HSEsol predicts that a sheet of YBiO2I2 [P4mm] (1 layer) has a calculated band gap of 2.6 eV.